Simulation summary

Calculations on Ir on Ti's site in rutile TiO2 (space group P42/mnm) (charge +2, spin 3/2, about D2h symmetry, nucleus: Ti with 6 O at 1.93 to 2.06 Å, 3.63 Å from the atom with the most spin, mean of 4 alike) with PBEsol on HSE06 geometries (remark: hardly checked against measurements for such a metal) yield a ⁴⁷Ti Fermi contact term a_iso of -0.81 MHz and an A_dip(⁴⁷Ti) (A∥ = A_iso + 2A_dip) of -0.17 MHz.